{"formula": "diamond cubic Si", "sg": "Fd-3m", "case": "interstitial Nb, charge +2, spin 3/2, about Td symmetry, nucleus: Si with 4 Si at 2.36 Å, 9.73 Å from the atom with the most spin, mean of 12 alike", "xc": "DD-PBE0 on HSE06 geometries", "remark": "sensitive to the k-mesh; the isotropic part lacks core polarization", "isotropic part of the ²⁹Si hyperfine tensor [MHz]": -0.85, "b(²⁹Si) (A∥ = a + 2b) [MHz]": -0.16}
{"formula": "4H-SiC", "case": "V_C-V_Si pair, 4H polytype, charge -1, spin 1/2, on the quasi-cubic site of C and the quasi-cubic site of Si, about Cs symmetry, nucleus: Si with 4 C at 1.82 to 1.90 Å, 1.82 Å from the atom with the most spin, mean of 2 alike", "xc": "DD-PBE0 on HSE06 geometries", "remark": "the isotropic part lacks core polarization", "isotropic part of the ²⁹Si hyperfine tensor [MHz]": 27.4, "b(²⁹Si) (A∥ = a + 2b) [MHz]": 0.62}
{"formula": "β-Si3N4", "sg": "No. 176", "case": "C_Si-V_N pair, charge -2, spin 1/2, on the N site with 3 Si at a mean 1.74 Å, about C1 symmetry, nucleus: Si with 3 N at 1.80 to 2.03 Å and 1 C at 1.97 Å, 1.97 Å from the atom with the most spin", "xc": "r2SCAN on HSE06 geometries", "remark": "the isotropic part lacks core polarization", "isotropic part of the ²⁹Si hyperfine tensor [MHz]": -32.0, "b(²⁹Si) (A∥ = a + 2b) [MHz]": 2.28}
{"formula": "α-quartz SiO2", "case": "C_O-Mg_Si pair, charge -1, spin 1/2, about C1 symmetry, nucleus: Si with 3 O at 1.63 to 1.65 Å and 1 C at 1.79 Å, 1.79 Å from the atom with the most spin", "xc": "hybrid DFT (HSE06)", "remark": "the isotropic part lacks core polarization", "isotropic part of the ²⁹Si hyperfine tensor [MHz]": 47.9, "b(²⁹Si) (A∥ = a + 2b) [MHz]": -5.68}